Computed values

At the HSE06 on r²SCAN+rVV10 geometries level, Ce-substituted Pbca Hf0.5Zr0.5O2 (antipolar orthorhombic), Ce/(all cations) = 3.12% (stress-free, one quasi-random Zr16Hf15CeO64 cell) (remark: not checked against measurements) shows a ΔE vs. Pca2_1 of -8.8 meV per formula unit. At the HSE06 on r²SCAN+rVV10 geometries level, monoclinic (P21/c) HfO2 with Nb on 6.25% of the cation sites and N on 3.12% of the anion sites (stress-free, one quasi-random Hf30Nb2O62N2 cell) (remark: not checked against measurements) shows a ΔE vs. Pca2_1 of -77.5 meV per formula unit. According to HSE06 on r²SCAN+rVV10 geometries, antipolar orthorhombic Pbca HfO2 with cation fractions of 6.25% lanthanum and 3.12% molybdenum (stress-free, one quasi-random Hf29La2MoO64 cell) (remark: not checked against measurements) has a ΔE vs. Pca2_1 of -10.1 meV per formula unit. At the HSE06 on r²SCAN+rVV10 geometries level, monoclinic (P21/c) HfO2 with Ta on 6.25% of the cation sites and N on 3.12% of the anion sites (stress-free, one quasi-random Hf30Ta2O62N2 cell) (remark: not checked against measurements) shows a ΔE vs. Pca2_1 of -78.2 meV per formula unit.